Task: estimate the r²SCAN result for tetragonal K2AgCd3As3 [No. 129].
Answer: volume 26 Å³/atom

Task: estimate the r²SCAN result for rhombohedral BiGaF6 [No. 148].
Answer: volume 11 Å³/atom

Task: estimate the r2SCAN+rVV10 result for monoclinic MnRh2Se4 [No. 8].
Answer: volume 18 Å³/atom

Q: What does r2SCAN+rVV10 give for tetragonal Tl2Cu8S7 [No. 119]?
A: The volume is 18 Å³/atom.

Q: What does PBEsol give for rhombohedral Ca3LaSb3 [No. 161]?
A: The volume is 30 Å³/atom.

Q: What does r²SCAN give for rhombohedral La2Cu6Zn11 [No. 166]?
A: The volume is 15 Å³/atom.

Q: What does r2SCAN+rVV10 give for trigonal Cs2PtHg [No. 164]?
A: The volume is 39 Å³/atom.

Q: What does r2SCAN+rVV10 give for monoclinic Nb9O18I10 [No. 12] (spin polarization neglected)?
A: The volume is 22 Å³/atom.